Simulation summary

1. chalcopyrite magnesium germanium diarsenide: GGA-PBE heat of formation -0.27 eV/atom
2. CdSnSiGeO<sub>7</sub> [P1, No. 1]: PBE+D3(BJ) (remark: doubtful: it includes the strain energy of another functional's geometry) heat of formation -1.87 eV/atom
3. ordered InP<sub>0.5</sub>Sb<sub>0.5</sub> [R3m, No. 160]: GGA-PBE heat of formation -0.12 eV/atom
4. Pb<sub>4</sub>Zr<sub>2</sub>HfTiO<sub>12</sub> [Amm2, No. 38]: SCAN (remark: doubtful: it includes the strain energy of another functional's geometry) heat of formation -2.74 eV/atom
5. GaAl<sub>4</sub>As<sub>3</sub>Sb<sub>2</sub> [R3m, No. 160]: GGA-PBE heat of formation -0.31 eV/atom
6. In<sub>2</sub>GaSe<sub>3</sub>, nanosheet: GGA-PBE (remark: doubtful: it includes the strain energy of another functional's geometry) heat of formation -0.52 eV/atom
7. ordered Sc<sub>0.5</sub>Al<sub>0.5</sub>N [P4/mmm, No. 123]: r2SCAN meta-GGA (remark: doubtful: it includes the strain energy of another functional's geometry) heat of formation -1.65 eV/atom
8. BiSbSeTe<sub>2</sub> [Pm, No. 6]: DFT-LDA heat of formation -0.22 eV/atom